DFT results

Task: estimate the LDA result for rhombohedral Ni8SiGe7 (#146).
Answer: N(E) within ~0.4 eV of EF 0.469 states/eV per atom